Calculated properties

When the gas-phase insertion reaction of SiH2 with ZrF4 giving Zr(SiH2F)F3 is calculated with ωB97X-D3(BJ), the d(Zr-F) for the reacting bond of reactant 1 is 1.90 Å, the Mayer bond order in reactant 1 of the Zr–F bond involved in the reaction is 0.92 and the Hirshfeld partial charge on the Zr atom of the first reactant is 1.06 e.

When gaseous Sn(NMe2)3 (name: tris(dimethylamido)tin) is calculated with ωB97M-V//ωB97X-D3(BJ), the weight of N-centered 2p orbitals in the vertical-ionization hole orbital is 45 %, the weight of Sn-centered 5p orbitals in the vertical-ionization hole orbital is 22 %, the weight of Sn-centered 5s orbitals in the vertical-ionization hole orbital is 17 %, the weight of H-centered 1s orbitals in the vertical-ionization hole orbital is 8 % and the r_rms of the orbital vacated on vertical ionisation is 2.3 Å.

We ran r2SCAN + harmonic transition-state theory on regular silicon-oxygen bond near the interface of amorphous La2O3 on amorphous SiO2 (2.7 Å into the amorphous SiO2 from interface 1, total charge 0, reaction: Si-O + a free H atom → Si• + H-O) (remark: one path at one site in one model; an end point may not be fully relaxed; may include a change elsewhere in the stack; more than one step, with one saddle converged; only H's modes are counted, with one too many at the saddle; no tunnelling; not checked against measurements) and found that its kr,H/kr,D at 125 °C is 1.1 and its kr,H/kr,D at 400 °C is 1.0.

When an arsenic-for-magnesium substitution (As(Mg)) in MgO (magnesium oxide) (charge +1, no free-carrier scattering, 1e20 defects/cm³) is calculated with HSE06 (partly with r2SCAN force constants) + T-matrix and Boltzmann transport (remark: the same calculation in r2SCAN missed its lab check on dopants that give free carriers; the defect's scattering is probably a little low), the lattice thermal conductivity κL at 300 K for a boundary mean free path of 20 nm is 17.1 W/m-K, the lattice thermal conductivity κL at 300 K for a boundary mean free path of 100 nm is 26.8 W/m-K and the lattice thermal conductivity κL at 300 K for a boundary mean free path of 1000 nm is 36.0 W/m-K.

When one fluorine atom incorporated in delta-phase Ni2Si at the nickel lattice site 4.4 Å below the (100) surface terminated by nickel (axes b < a < c) is calculated with r2SCAN+rVV10 on rescaled rev-vdW-DF2 geometries (remark: the same calculation in rev-vdW-DF2 missed its lab check on pure metals; the clean slab may be magnetic), the formation energy of substitutional F on the Ni site, with μ_F from gas-phase HF − ½ H2 and μ_Ni from ferromagnetic bulk Ni is 3.23 eV.

We ran r2SCAN+rVV10 on a free-standing (110)-cut membrane of rutile-structured TiO2 (P42/mnm) comprising 4 cationic layers (2×1 cell, with 2 × (O replaced by NH) on each face per 38 Å² cell) (remark: not checked against measurements) and found that its mean metal–ligand bond distance ⟨d⟩ in metal layer 1 numbered from the surface and averaged over the two faces is 1.938 Å and its mean metal–ligand bond distance ⟨d⟩ in metal layer 2 numbered from the surface and averaged over the two faces is 1.955 Å.

When gaseous IrOF3 (name: trifluorooxoiridium) is calculated with B2GP-PLYP-D3(BJ)//ωB97X-D3(BJ) (remark: not checked against measurements; a ground state's spin is unsure), the electron affinity (adiabatic) is 3.80 eV and the vertical detachment energy of the anion is 5.10 eV.

We ran PBEsol ΔSCF on r2SCAN+rVV10 geometries on an F atom (in F5H5HfN3W; bonded to W) of the adsorbed product of the step Hf-N-H* + WF6 → Hf-N-WF5* + HF (earlier: HfCl4 binds at N-H and loses Cl as HCl, then NH3 replaces the grafted group's Cl with NH2, releasing HCl (three times)) on β-Si3N4 (0001) facet functionalized with NH2 at 6.0/nm² and NH at 6.0/nm² (coverage 0.67 per nm²) (remark: its lab check passed, but had no case like this; the product may have lower forms) and found that its F 1s XPS binding energy referred to the vacuum level of the surface before adsorption and calibrated to a single measured peak is 687.66 eV.